Simulation summary

Within r2SCAN, PbTiF6 in Fm-3m (remark: doubtful: two programs disagree under PBEsol) is found to have an εs of 12.3. AgIn3Sb2Te2 in P-4m2 was studied in optB86b-vdW, where its formation energy equals -0.12 eV per atom.